We ran r²SCAN+rVV10 on the etch step CHF3(g) → CHF2 (on 1 La and 1 O) + F (on 3 La), with the surface's La-O formed (CHF3 breaking its C-F bond) on bare hexagonal La2O3(0001) (1.20 nm² cell) (remark: charges from the smooth valence density) and found that its Bader charge of the reacting La atom at the transition state is 2.11 e, its Bader charge of the reacting O atom at the transition state is -1.22 e, its Bader charge of the reacting C atom at the transition state is 1.52 e and its Bader charge of the reacting F atom at the transition state is -0.68 e.

We ran r2SCAN meta-GGA on a Zn atom (bonded to 4 O; 3.23 Å from the defect) at an O vacancy holding two H (charge +2; as one H on metal and a hydroxyl; the missing O was bonded to 1 Ga and 2 Zn; nearest metals Ga at 1.7 Å, Zn at 2.1 Å, Zn at 2.1 Å, Zn at 2.9 Å and Zn at 3.8 Å) in amorphous ternary oxide containing gallium and zinc in a mole ratio of 1 to 1 (remark: such values missed their lab check; a learned potential made the glass; the sign means little, as η is near 1) and found that its quadrupole coupling C_Q of ⁶⁷Zn is 29.2 MHz and its field-gradient asymmetry η is 0.95.

When the reaction MoHCp(CO)3* → MoH(cyclo[CCHCHCHCH])(CO)3* + H* on Mo(110) precovered with 11.4 H per nm² (surface cell area 1.75 nm²) is calculated with harmonic transition-state theory on optB88-vdW//rev-vdW-DF2 (remark: the same calculation in rev-vdW-DF2 missed its lab check on clean surfaces' barriers; the barrier may be far too high, as the path may not begin at the reactant's lowest pose; may be too fast, as any rise to the separated fragments isn't counted), the log10 of the reaction probability per collision from the gas (300 °C, if the layer doesn't block it) is 0.0.

When a Zn atom (bonded to 4 O at 1.90 to 2.04 Å) in In-Ga-Zn oxide (amorphous, 1:1:2 metal atomic ratio) (quenched structure 8, no defects) is calculated with LAK on r²SCAN geometries (remark: such values missed their lab check; a learned potential made the glass), the quadrupole coupling C_Q of ⁶⁷Zn is -22.1 MHz.

We ran HSE06 on r²SCAN+rVV10 geometries on polar orthorhombic (Pca21) Hf0.5Zr0.5O2 with Ce on 12.5% of the cation sites (clamped to the polar phase's (001) plane at 0% biaxial strain, in its own lowest orientation, one quasi-random Hf14Zr14Ce4O64 cell) (remark: not checked against measurements) and found that its highest filled level relative to the polar Pca21 film's (aligned at the anions) is 0.00 eV and its lowest empty level relative to the polar Pca21 film's (aligned at the anions) is 0.00 eV.

We ran HISS on the nitrogen vacancy with an added hydrogen atom near the interface of Si₃N₄ deposited on the polar faces of Al₀.₂₅Ga₀.₇₅N (1.2 Å into amorphous Si₃N₄ from interface 1 (metal-polar Al₀.₂₅Ga₀.₇₅N(0001)/Si₃N₄)) (remark: one site in one model; the passivant doesn't stay bonded at the defect; its depth differs with its charge; not checked against measurements) and found that its passivation reaction energy (negative if exothermic) exchanging atoms with H2 molecules (Fermi level at mid-gap of Al0.25Ga0.75N) is -0.43 eV.

We ran r²SCAN ΔSCF on r²SCAN+rVV10 geometries on a surface Cu atom (bonded to O, and to O of the adsorbate; 0.6 Å below the adsorbate-free surface's top heavy atom) beside reacted MeSO3H (split into CH3O3S (on Cu) and H (on O)) on pristine Cu₂O(111) (coverage 0.81 × 10¹⁴ cm⁻²) (remark: its lab check passed, but had no case like this; another termination may be more stable; the surface is metastable, as it has a lower form; includes a rearrangement of the slab; other products may be lower; less sure for a transition metal in a compound) and found that its core-level Cu 2p3/2 binding-energy shift (relative to the substrate's own line) is 0.21 eV, its initial-state part of the Cu 2p3/2 shift (relative to the substrate's own line) is -0.14 eV and its final-state (screening) part of the Cu 2p3/2 shift (relative to the substrate's own line) is 0.35 eV.

We ran PBEsol ΔSCF on r²SCAN+rVV10 geometries on a C atom (bonded to H and 2 C; one of 3 alike) of intact adsorbed pyridine on pristine am-InGaZnO₄ surface (coverage 0.86 × 10¹⁴ cm⁻²) (remark: not checked against measurements; one small patch, and a learned potential made the glass) and found that its core-level C 1s binding-energy shift (relative to C bonded to H and 2 C in gaseous pyridine, a mean over 3 such atoms) is 0.54 eV.

When the step in which adsorbed RhCl(CO)₂ and adsorbed O react to give adsorbed RhCl(CO) and adsorbed CO₂ on Rh(100) is calculated with rev-vdW-DF2 (remark: this method missed its lab check; the saddle is only one stage's, and another may be higher; a lower path, on which other bonds change too, may exist; DFT didn't follow the whole path), the activation barrier from the separately adsorbed reactants is 1.31 eV.

When an interstitial Sb atom in phosphosilicate glass with P/Si ratio 1/8 (defect charge +3, energetically preferred site of each cell, arithmetic mean over cells) is calculated with r2SCAN meta-GGA (remark: the glass is a bond-switching model), the Bader charge of Sb is 2.13 e and the net spin moment is 0.0 μB.

We ran HISS on a vacancy of O in wurtzite BeO in P63mc (net spin 1 μB at charge -3 and 0 μB at charge -4, in a metastable form at charge -3) (remark: one charge is never the lowest (negative U); the same atoms are lower as another defect; an unsure charge correction; one vibration describes it poorly; such values missed their lab check) and found that its Huang Rhys factor (charge -3, from the geometry of charge -4) is 24, its effective phonon energy (charge -3, along the -3/-4 configuration coordinate) is 77 meV, its Huang Rhys factor (charge -4, from the geometry of charge -3) is 20 and its effective phonon energy (charge -4, along the -3/-4 configuration coordinate) is 62 meV.

We ran rev-vdW-DF2 on an interstitial P atom beneath the NbSi₂(10-12) surface with Si termination (1.0 P atoms/nm², lowest-energy site 2.15–4.3 Å below the surface) (remark: this method missed its lab check on pure metals; metastable, as a structure with a displaced host atom lies over 1 eV lower) and found that its absorption energy (P taken from gaseous PH3 minus 3/2 H2, negative if exothermic) is 2.33 eV and its energy relative to P on the surface is 3.81 eV.

When near-interface H interstitial in Si₂N₂O/Si(001) (distance to interface 2 = 4.5 Å, in a-Si₂N₂O, CN(N) = 1 at q = +1, CN(N) = 1 at q = -1) is calculated with r2SCAN meta-GGA (remark: one site in one model; its rebonding leaves an atom further out short of a bond; the H stays a proton, with its electrons on the stack's own atoms; its depth differs with its charge; the same calculation in HSE06 missed its lab check), the effective correlation energy U (charge 0) is -4.44 eV.

We ran ωB97M-V/C-PCM//B3LYP-D4 on the aqueous scission of the silicon–oxygen bond in Si(OH)₂F-OSiH₃ (a molecular model for SiO₂) by H₃PO₄ in the presence of H₃O⁺ (with 3 extra water molecules treated explicitly, 1 mol L⁻¹ preassembled etchant, via an associative pathway) (remark: this method missed its lab check) and found that its Gibbs energy of the reactant complex relative to the separated reactants (25 °C) is 21.9 kJ/mol, its Gibbs energy of the first transition state relative to the separated reactants (Si-O forms, 25 °C) is 61.4 kJ/mol, its Gibbs energy of the first intermediate relative to the separated reactants (adduct, 25 °C) is 38.9 kJ/mol, its Gibbs energy of the second intermediate relative to the separated reactants (adduct, 25 °C) is 79.5 kJ/mol and its Gibbs energy of the product complex relative to the separated reactants (25 °C) is 48.3 kJ/mol.

When aqueous [V(C2H4O2)(OH)(H2O)4]²⁺ (octahedral, triplet, ligand bound by 1 carboxyl O, protonated at carboxyl O; ligand, in any protonation state: acetate) is calculated with ωB97M-V/SMD//B3LYP-D4 with no outer waters, the HOMO energy is -10.273 eV, the LUMO energy (may be a diffuse state) is -0.528 eV, the continuum solvation energy is -885.1 kJ/mol and the dipole moment (about the center of mass) is 8.75 D.

When hydrolytic cleavage of the germanium–silicon bond of the SiGe model compound GeH(SiH₃)(OH)-SiH₃ by H₃O⁺ in aqueous acid (adduct-free direct pathway, 1 M etchant, 3 added explicit waters) is calculated with ωB97M-V/C-PCM//B3LYP-D4 (remark: this method missed its lab check; a structure keeps a stray imaginary mode; probably too high, as the hydronium must stay beside the bond; ωB97M-V's barriers for Ge and SiGe are far above those from measured etch rates), the Gibbs energy barrier at 25 °C (largest rise from the reactants or any minimum reached first) is 196.1 kJ/mol and the log10 of the Eyring rate per bond in s⁻¹ (25 °C, 1 mol/L of etchant) is -21.6.